DFT results

* gaseous MgCp(NEt2), name: (cyclopentadienyl)(diethylamido)magnesium: ωB97M-V//ωB97X-D3(BJ) (remark: the ion is at best metastable) magnesium 3s content of the orbital containing the added electron in the relaxed negative ion 56 %, share of the attached electron's orbital in the relaxed anion not accounted for by the isolated atoms' occupied shells 32 %, r.m.s. radius of the attached electron's orbital in the geometry-optimised anion 2.8 angstrom